DFT results

Calculations on RhPbBi(010) [Ima2, #46] (6.7 Å thin film) with DFT (PBEsol) yield a work function of 3.86 eV. Calculations on Ni6InSnBiSb [Pmm2] with DFT (PBEsol) yield a mean distance from Sn to its 8 nearest neighbours of 2.693 Å. With LAK, we obtain for W substituting for Mo in TaNbMo2Al12 [Pmmm] (1 in 4) (remark: doubtful: the cells may differ in a second way, such as a distortion that only some of them made, so their differences needn't come from the stated change) a density of states within about 0.4 eV of the Fermi level of 0.241 states/eV per atom. With r²SCAN+D3(BJ), we obtain for the (001) surface of W2MoSi6 [C222] (19.8 Å film) a surface energy of 2.58 J/m2. Calculations on orthorhombic ZnGeN2 [Pna21] with DFT (PBEsol) (remark: doubtful: it includes the strain energy of another functional's geometry) yield a formation energy of -0.32 eV/atom. With DFT-LDA, we obtain for neutral Oᵢ in ordered Zr₀.₅Ti₀.₅Si₀.₇₅Ge₀.₂₅ [P1, #1] (relative to the pure elements, supercell of 32 atoms) (remark: doubtful: it includes the strain energy of another functional's geometry) a formation energy of -2.63 eV. With DFT (PBE), we obtain for Cu₃In₂AlO₆(100) [C2/m, #12] (14.3 Å thin film) an ionization potential of 5.66 eV. With EAM (force field), we obtain for Fe₂Co₆PdPtNi₆ [I4mm, #107] a shear modulus (Hill average) of 61.01 GPa, a Young's modulus (Hill average) of 164.0 GPa, a highest zone-centre vibration of the computed cell of 303.8 cm⁻¹ and an energy of mixing from FeCo3PtNi3 and FeCo3PdNi3 in the P4mm structure of 3.108 meV/atom. With r2SCAN meta-GGA, we obtain for Nb_Zr in ZrWAlC [P6̄m2, #187] (1/8 substitution) a substitution energy of 0.20 eV. Calculations on Ge_As (site 2 of 2) in ordered AlP₀.₅As₀.₅ [Cm, #8] (1/12 substitution) with DFT (PBE) yield a substitution energy of 2.00 eV. Calculations on LuTaO₄(001) [P2/c, #13] (10.5 Å thin film) with DFT (PBE) yield a mean distance to the nearest neighbour of 1.952 Å, a distance between the film's outermost nuclei of 9.646 Å and a shortest distance between two atoms of 1.838 Å. Calculations on neutral v_O (next to 4 Mg and 2 Zn) in ordered Mg₀.₇₅Zn₀.₂₅O [Pm3̄m, #221] (relative to the pure elements, supercell of 32 atoms) with DFT (PBEsol) yield a formation energy of 5.59 eV.